DFT results

Calculations on ZrTiSe2Te2 [Pm] with r2SCAN+D3(BJ) yield a lattice constant a of 9.208 Å, a cell length b of 3.748 Å, a lattice parameter c of 9.217 Å, a ρ_calc of 5.765 g/cm³, a mean NN distance of 2.659 Å and a β (conventional cell) of 90.59 deg.
Calculations on a neutral V_Ta center in NaBi2TaO6 (sodium bismuth tantalum oxide) [R3] (40-atom supercell, referenced to the pure elements) with MACE-MPA-0 (machine-learned potential) yield a defect formation enthalpy ΔHf of 12.19 eV.
Calculations on a P_Te center in a sheet of MoSeTe (1-in-12 replacement) with r2SCAN yield a lattice constant a of 3.421 Å, a cell length b of 5.928 Å, a height difference Δz between the highest and lowest atoms of 3.772 Å, a ⟨dNN⟩ (dopant site, 3-fold coordination) of 2.382 Å and a change in the in-plane area per atom of -0.461 %.
With r2SCAN, we obtain for the (10-10) surface plane of Co5Al intermetallic [P-62m] (slab thickness = 3.7 Å) a work function of 4.54 eV.